First-principles data

a-HfO2–crystalline CuMo interface; r2SCAN with HSE06 band edges (remark: a learned potential made the glass; doubtful); Schottky barrier to the valence band 4.082 eV
PtGe2 on SiGe(110); r2SCAN with HSE06 band edges; Schottky barrier to the conduction band 0.96 eV; Schottky barrier to the valence band 0.07 eV
LaB6/InAlP2(001); r2SCAN with HSE06 band edges (remark: this method failed its lab check); Schottky barrier to the conduction band 0.83 eV; Schottky barrier to the valence band 1.40 eV
a-ZrO2–W3Cu interface; r2SCAN with HSE06 band edges (remark: a learned potential made the glass; doubtful); Schottky barrier to the valence band 3.816 eV
NiSi2(111) contact to 1L Bi2Se3; r2SCAN+rVV10; unrelaxed work of adhesion 0.560 J m⁻²; interface distance d 2.57 Å; WF of the contact 4.412 eV; change in vacuum level upon adsorption of the 2D material 0.235 eV
Fd-3m ScNi2(110) on P21/m MoTe2(001); r2SCAN+rVV10; W_sep 1.77 J m⁻²; minimum interfacial distance 2.38 Å; ΔΦ (ScNi2 relative to MoTe2) -0.56 eV
InBi/InAlP2(001); r2SCAN with HSE06 band edges (remark: this method failed its lab check); Schottky barrier to the conduction band 1.36 eV; Schottky barrier to the valence band 0.87 eV
SrMg(100) [Pm-3m]/NiSi(111) [Pnma] junction; r2SCAN+rVV10; W_sep 2.59 J m⁻²; minimum interfacial distance 2.47 Å; ΔΦ (SrMg relative to NiSi) -1.42 eV
Mo2GaC(0001) [P6_3/mmc]/GeAsSe(001) [Pnna] junction; r2SCAN+rVV10; minimum interfacial distance 2.48 Å; interfacial dipole -0.11 eV
Y2BiO2(101) [I4/mmm]/K2PdCl4(100) [P4/mmm] junction; r2SCAN+rVV10 (remark: this method failed a lab check: work of separation); W_sep 0.82 J m⁻²
ZrB2/AlGaAs2(001); r2SCAN with HSE06 band edges (remark: this method failed a lab check: a barrier's change between two contacts on one III–V crystal; this method failed a lab check: a barrier's change between two nitrides or other such compounds on Si or Ge); Schottky barrier to the conduction band 0.56 eV; Schottky barrier to the valence band 1.18 eV
Sb(0001) contact to 1L BiOCl; r2SCAN+rVV10 with HSE06 band edges (remark: this method failed a lab check: a barrier's change between two contacts, against spectra); Schottky barrier to the valence band 3.538 eV
RbSmSe2(10-14) [R-3m]/SrBi2O4(100) [C2/m] junction; r2SCAN+rVV10; W_sep 0.38 J m⁻²; minimum interfacial distance 2.51 Å; interfacial dipole 0.48 eV
Ni3Sn4(100) [C2/m]/CoGe2(201) [Cmce] junction; r2SCAN+rVV10; W_sep 2.52 J m⁻²; minimum interfacial distance 2.26 Å; ΔΦ (Ni3Sn4 relative to CoGe2) -0.62 eV
Li(110) on Al2O3(11−20) (corundum structure); r2SCAN+rVV10 (remark: this method failed its lab check); W_sep 1.37 J m⁻²; interfacial work of adhesion (bounded above by 2γ of the metal) 1.10 J m⁻²; Young–Dupré contact angle 0 °
zircon-structured YVO4(110)/In(101) interface; r2SCAN+rVV10 with HSE06 band edges; Schottky barrier to the conduction band 0.29 eV
KNbO3/Ba0.5Pb0.5Ti0.75Ge0.25O3 on Ba0.5Pb0.5Ti0.75Ge0.25O3(001); a dielectric-dependent hybrid + spin-orbit coupling (remark: this method failed a lab check: barrier for electrons); electron barrier from KNbO3 into Ba0.5Pb0.5Ti0.75Ge0.25O3 0.513 eV
KNbO3/BiScO3 on BiScO3(001); a dielectric-dependent hybrid + spin-orbit coupling; hole barrier from KNbO3 into BiScO3 -0.473 eV; calculated energy gap of KNbO3 2.833 eV; calculated energy gap of BiScO3 3.488 eV
rhombohedral trifluoride-structured AlF3(10−10)/V(110) interface; r2SCAN+rVV10 (remark: the interface didn't stay intact; this method failed a lab check: a work of adhesion's change between two substrates); W_sep 1.39 J m⁻²; interfacial work of adhesion (bounded above by 2γ of the metal) 1.39 J m⁻²; Young–Dupré contact angle 122 °
Ni3Sb on GaN(000-1); DFT (r2SCAN); interfacial energy per unit area (γ_int) 1.55 J m⁻²
NiAl(110) [Pm-3m]/Sr2Ru3O10(100) [C2/m] junction; r2SCAN+rVV10; W_sep 2.10 J m⁻²; minimum interfacial distance 1.71 Å; ΔΦ (NiAl relative to Sr2Ru3O10) 0.70 eV
PbTiO3(100) [P4mm]/SrNb2O6(011) [P2_1/c] junction; r2SCAN+rVV10; W_sep 1.21 J m⁻²; minimum interfacial distance 1.89 Å; interfacial dipole 1.19 eV
Mo on N-terminated diamond(001); DFT (r2SCAN); interfacial energy per unit area (γ_int) 2.80 J m⁻²
Pt(111) [Fm-3m]/PbI2(0001) [P6_3mc] [4H polytype]; r2SCAN+rVV10 with HSE06 band edges (remark: this method failed a lab check: a barrier's change between two metals on one substrate); Schottky barrier to the valence band 1.80 eV
LaRh(010) [Cmcm]/Ca3SnO(110) [Pm-3m]; r2SCAN+rVV10 with HSE06 band edges (remark: this method failed a lab check: a barrier's change between two metals on one substrate); Schottky barrier to the conduction band 0.52 eV; Schottky barrier to the valence band -0.28 eV
NbPd3(001) [I4/mmm]/NbRuSb(100) [F-43m] junction; r2SCAN+rVV10; minimum interfacial distance 2.55 Å; interfacial dipole 0.85 eV
Co(0001) on GeO2(110) (rutile structure); r2SCAN+rVV10 with HSE06 band edges; Schottky barrier to the conduction band 0.66 eV
P-3m1 La2O2Se(01-11) on R-3m MgCN2(01-12); r2SCAN+rVV10; W_sep 0.61 J m⁻²; minimum interfacial distance 2.04 Å; interfacial dipole -0.14 eV
HgCdO2(11-1) [C2/m] covered by Si2CN4(100) [Aea2]; r2SCAN+rVV10 with HSE06 band edges; hole barrier from Si2CN4 into HgCdO2 0.28 eV; electron barrier from HgCdO2 into Si2CN4 4.20 eV
IrGa/N-terminated diamond(100); DFT (r2SCAN); interfacial energy per unit area (γ_int) 3.17 J m⁻²
Td-MoTe2 contact to 1L MoSSe (Se side down); r2SCAN+rVV10 with HSE06 band edges (remark: this method failed a lab check: a barrier's change between two contacts, against spectra); Schottky barrier to the conduction band 1.064 eV; Schottky barrier to the valence band 0.883 eV
AlSb(110) [F-43m]/BP(110) [F-43m] junction; r2SCAN+rVV10; W_sep 1.34 J m⁻²; minimum interfacial distance 2.34 Å; interfacial dipole -0.67 eV